Calculated properties

At the rev-vdW-DF2 level, atomic O adsorbed on Mo(321) precovered with 18.9 O per nm² (1.11 nm² cell) (remark: the surface itself rearranges; the layer rearranges into a higher form than its reference, and a lower one may exist; an adsorbed state may be short-lived; the layer has a lower arrangement that the search missed; may include a further rebuilding of the surface) shows a net Bader charge on the adsorbate of -0.99 e, a work function change on adsorption of 0.14 eV and a highest harmonic wavenumber of the adsorbate of 532 cm-1. According to LAK ΔSCF on r²SCAN geometries, an In atom (with a share of the trapped electrons; neighbours O at 2.23, 2.25, 2.32 and 2.40 Å; nearest metal Zn at 2.98 Å; 1.75 Å from the defect) at an O vacancy holding one H (charge -1; as H on metal; the missing O was bonded to 2 In and 2 Zn; nearest metals Zn at 1.5 Å, In at 1.7 Å, Zn at 2.1 Å, In at 2.5 Å and In at 3.5 Å) in amorphous In-Ga-Zn oxide (In:Ga:Zn = 2:1:3) (remark: not checked against measurements; a learned potential made the glass; it may ionize in a larger cell; metals trap two of the electrons, and in HSE06 such forms are almost never as stable as charge +1; without the cell's charged background, about 0.2 eV higher per unit of positive charge) has a core-level In 3d binding-energy shift (relative to its element's mean in the defect-free film) of -0.48 eV.